Task: estimate the hybrid DFT (HSE06) result for a defect pair of Ge replacing Si and a missing N atom (Ge_Si–V_N) in β-Si3N4 (charge 0, spin 1/2, on the N site with 3 Si at a mean 1.73 Å, about Cs symmetry, nucleus: N with 3 Si at 1.74 to 1.75 Å, 1.74 Å from the atom with the most spin).
Answer: isotropic part of the nitrogen-14 hyperfine tensor 13.0 MHz, nitrogen-14 anisotropic hyperfine parameter (A∥ − a)/2 1.18 MHz, ¹⁴N quadrupole coupling constant e²qQ/h -2.37 MHz, asymmetry parameter η 0.15, local spin population from Voronoi analysis 0.023 electrons and local s-channel spin population (PAW-sphere projection) 0.004 electrons